DFT results

Experiment gives NiPtF6 (LiSbF6 type, R-3) a density of 6.35 g/cm³ (powder).
Task: estimate the r2SCAN+U result for NiPtF6 in Fm-3m.
Answer: crystal density 5.06 g/cm³